Simulation summary

compound  case  theory  remark  log10 of the rate constant of the reverse reaction in s⁻¹ at 250 °C  lg of the reactive collision probability at the surface at 250 °C
Cu(111) (clean surface)  reaction C2H2N3* + H2 → triazole + H* at a full inhibitor layer of 1,2,4-triazole (bound by triazole → C2H2N3* + ½ H2; 5.4 per nm²), lateral cell area 1.48 nm², under 10 Pa of gas  transition-state theory on r²SCAN+rVV10  this method missed its lab check on layers' densities and losses; a higher saddle may lie on the way; a lower path may exist; an unconfirmed saddle; with estimated vibrations  4.1  -11.4